DFT results

Calculations on rutile TiO2 with 2 Al for Ti and 1 O vacancy in 16 formula units (lowest arrangement found, (110) film strained 50% of the way to the lattice of RuO2, space group Cm, the ideal rutile cell's axes a ≤ b) with PBEsol on r2SCAN+rVV10 geometries (remark: this method missed its lab check; the rutile cell can't hold a distortion that may lower it; for one orientation of the dopants) yield an electronic dielectric constant along a of 6.32, a b-axis optical permittivity of 6.32 and an ε∞ along c of 7.45.

Calculations on Ruddlesden-Popper Sr3Ti2O7 ((001) film clamped to the lattice of SrVO3, space group Ccce, the ideal Ruddlesden-Popper cell's axes a ≤ b) with DFT (PBEsol) (remark: the same calculation in PBEsol on the r2SCAN+rVV10 structure missed its lab check) yield an electronic dielectric constant along a of 5.59, a b-axis optical permittivity of 5.59 and an ε∞ along c of 5.21.

Calculations on anatase TiO2 co-doped with 1 Y substituting for Ti and 1 interstitial H per 8 formula units (stress-free P1 structure, lowest-energy arrangement identified, parent anatase axes, a ≤ b) with PBEsol on r2SCAN+rVV10 geometries (remark: this method missed its lab check) yield an electronic dielectric constant along a of 5.91, a b-axis optical permittivity of 6.22 and an ε∞ along c of 5.63.

Calculations on Sr2HfO4 in the Ruddlesden-Popper structure (+2% biaxially strained (001) film, P42/ncm structure, axes as in the high-symmetry RP parent cell, a ≤ b) with PBEsol on r2SCAN+rVV10 geometries (remark: this method missed its lab check) yield an electronic dielectric constant along a of 4.07, a b-axis optical permittivity of 4.07 and an ε∞ along c of 4.05.

Calculations on an anatase cell of 8 TiO2 units with 2 Sc and 1 Mo occupying Ti positions (most stable configuration found, fully relaxed cell, Cm symmetry, parent anatase axes a ≤ b) with DFT (PBEsol) (remark: the same calculation in PBEsol on the r2SCAN+rVV10 structure missed its lab check) yield an electronic dielectric constant along a of 6.27, a b-axis optical permittivity of 6.12 and an ε∞ along c of 5.78.

With DFT-LDA, we obtain for a superlattice of alternating (110) layers of rock-salt SrO and BaO (2 and 1 cation planes in turn, stress-free, space group Immm, pseudocubic axes a ≤ b) (remark: the same calculation in PBEsol on the r2SCAN+rVV10 structure missed its lab check) an electronic dielectric constant along a of 4.03, a b-axis optical permittivity of 4.03 and an ε∞ along c of 4.06.

With DFT (PBEsol), we obtain for perovskite-type CaZrO3 (relaxed to zero stress, Pnma symmetry, referred to the pseudocubic cell with a ≤ b ≤ c) (remark: the same calculation in PBEsol on the r2SCAN+rVV10 structure missed its lab check) an electronic dielectric constant along a of 4.63, a b-axis optical permittivity of 4.71 and an ε∞ along c of 4.71.

Calculations on rutile TiO2 with 5 Ge for Ti in 8 formula units (one quasi-random cell, stress-free, space group Immm, the ideal rutile cell's axes a ≤ b) with PBEsol on r2SCAN+rVV10 geometries (remark: this method missed its lab check) yield an electronic dielectric constant along a of 5.36, a b-axis optical permittivity of 5.36 and an ε∞ along c of 6.12.

Calculations on a rutile cell of 8 TiO2 formula units in which zirconium replaces 1 of the titanium atoms (fully strained epitaxial (101) film on SnO2, P1 phase, ideal rutile axes) with DFT-LDA (remark: the same calculation in PBEsol on the r2SCAN+rVV10 structure missed its lab check; for one orientation of the dopants) yield an electronic dielectric constant along a of 6.34, a b-axis optical permittivity of 6.33 and an ε∞ along c of 8.02.

Calculations on rutile TiO2 with 2 Ga for Ti and 1 O vacancy in 8 formula units (lowest arrangement found, (101) film clamped to the lattice of IrO2, space group P1, the ideal rutile cell's axes) with DFT (PBEsol) (remark: the same calculation in PBEsol on the r2SCAN+rVV10 structure missed its lab check; for one orientation of the dopants) yield an electronic dielectric constant along a of 6.22, a b-axis optical permittivity of 5.95 and an ε∞ along c of 6.97.

Calculations on rutile TiO2 ((110) film strained 50% of the way to the lattice of RhO2, space group Ima2, the ideal rutile cell's axes a ≤ b) with PBEsol on r2SCAN+rVV10 geometries (remark: this method missed its lab check) yield an electronic dielectric constant along a of 7.55, a b-axis optical permittivity of 7.55 and an ε∞ along c of 8.82.

With DFT-LDA, we obtain for rock-salt MgO ((001) film at +1% biaxial strain, space group I4/mmm, pseudocubic axes a ≤ b) (remark: the same calculation in PBEsol on the r2SCAN+rVV10 structure missed its lab check) an electronic dielectric constant along a of 3.13, a b-axis optical permittivity of 3.13 and an ε∞ along c of 3.10.

With PBEsol on r2SCAN+rVV10 geometries, we obtain for perovskite SrTiO3 with 1 Hf for Ti in 4 formula units ((001) film at +1% biaxial strain, space group P1, pseudocubic axes a ≤ b) (remark: this method missed its lab check; for one orientation of the dopants) an electronic dielectric constant along a of 5.44, a b-axis optical permittivity of 5.44 and an ε∞ along c of 5.51.

With DFT (PBEsol), we obtain for Ruddlesden-Popper Sr2TiO4 with 2 Al for Ti and 1 O vacancy in 4 formula units (lowest arrangement found, stress-free, space group Cmmm, the ideal Ruddlesden-Popper cell's axes a ≤ b) (remark: the same calculation in PBEsol on the r2SCAN+rVV10 structure missed its lab check) an electronic dielectric constant along a of 4.45, a b-axis optical permittivity of 4.44 and an ε∞ along c of 4.30.

Calculations on Ruddlesden-Popper Sr4Ti3O10 ((001) film at -0.5% biaxial strain, space group Cmce, the ideal Ruddlesden-Popper cell's axes a ≤ b) with PBEsol on r2SCAN+rVV10 geometries (remark: this method missed its lab check) yield an electronic dielectric constant along a of 5.76, a b-axis optical permittivity of 5.76 and an ε∞ along c of 5.49.

Calculations on TiO2:Y (rutile, 2 Y_Ti + 1 V_O in 8 f.u.) (lowest arrangement found, (110) film clamped to the lattice of SnO2, space group Imm2, the ideal rutile cell's axes a ≤ b) with PBEsol on r2SCAN+rVV10 geometries (remark: this method missed its lab check; for one orientation of the dopants) yield an electronic dielectric constant along a of 5.39, a b-axis optical permittivity of 5.39 and an ε∞ along c of 5.94.

With DFT-LDA, we obtain for SrTiO3 (perovskite, 8 f.u. cell, 4 Ba in place of Sr) (one quasi-random cell, (001) film clamped to the lattice of SrVO3, space group P42mc, pseudocubic axes a ≤ b) (remark: the same calculation in PBEsol on the r2SCAN+rVV10 structure missed its lab check; for one orientation of the dopants) an electronic dielectric constant along a of 6.16, a b-axis optical permittivity of 6.16 and an ε∞ along c of 5.26.

Calculations on rutile TiO2 with 2 Ga for Ti and 1 O vacancy in 8 formula units (lowest arrangement found, (001) film at 0% biaxial strain, space group P1, the ideal rutile cell's axes a ≤ b) with DFT (PBEsol) (remark: the same calculation in PBEsol on the r2SCAN+rVV10 structure missed its lab check) yield an electronic dielectric constant along a of 5.97, a b-axis optical permittivity of 6.06 and an ε∞ along c of 6.95.

Calculations on SrTiO3 (perovskite, 4 f.u. cell, 3 Ba in place of Sr) (lowest arrangement found, (001) film at +2% biaxial strain, space group Pmm2, pseudocubic axes a ≤ b) with DFT (PBEsol) (remark: the same calculation in PBEsol on the r2SCAN+rVV10 structure missed its lab check; for one orientation of the dopants) yield an electronic dielectric constant along a of 5.59, a b-axis optical permittivity of 5.59 and an ε∞ along c of 6.15.

Calculations on Ruddlesden-Popper Sr4Ti3O10 in which La occupies 1 of the Sr sites and Al occupies 1 of the Ti sites in each 2-formula-unit cell (lowest arrangement found, stress-free, space group C2, the ideal Ruddlesden-Popper cell's axes a ≤ b) with DFT (PBEsol) (remark: the same calculation in PBEsol on the r2SCAN+rVV10 structure missed its lab check; its symmetry isn't settled) yield an electronic dielectric constant along a of 5.50, a b-axis optical permittivity of 5.42 and an ε∞ along c of 5.25.

Calculations on anatase TiO2 co-doped with 2 Sc substituting for Ti and 2 interstitial H per 8 formula units (lowest-energy configuration found, relaxed to zero stress, space group P-1, parent anatase axes with a ≤ b) with PBEsol on r2SCAN+rVV10 geometries (remark: this method missed its lab check) yield an electronic dielectric constant along a of 5.55, a b-axis optical permittivity of 6.09 and an ε∞ along c of 5.16.

Calculations on rutile TiO2 with 1 Ba for Ti and 1 O vacancy in 12 formula units (lowest arrangement found, stress-free, space group P1, the ideal rutile cell's axes a ≤ b) with DFT (PBEsol) (remark: the same calculation in PBEsol on the r2SCAN+rVV10 structure missed its lab check; the rutile cell is probably only metastable; the rutile cell is partly reconstructed; the rutile cell can't hold a distortion that may lower it) yield an electronic dielectric constant along a of 6.15, a b-axis optical permittivity of 6.25 and an ε∞ along c of 7.17.

Calculations on Ca3Ti2O7 in the Ruddlesden-Popper structure ((001) film at +2% biaxial strain, space group Cmc21, the ideal Ruddlesden-Popper cell's axes a ≤ b) with DFT (PBEsol) (remark: the same calculation in PBEsol on the r2SCAN+rVV10 structure missed its lab check) yield an electronic dielectric constant along a of 5.22, a b-axis optical permittivity of 5.22 and an ε∞ along c of 5.13.

Calculations on B1 MgO ((111) film clamped to the lattice of NbN, space group R-3m, pseudocubic axes a ≤ b ≤ c) with DFT-LDA (remark: the same calculation in PBEsol on the r2SCAN+rVV10 structure missed its lab check) yield an electronic dielectric constant along a of 3.21, a b-axis optical permittivity of 3.21 and an ε∞ along c of 3.21.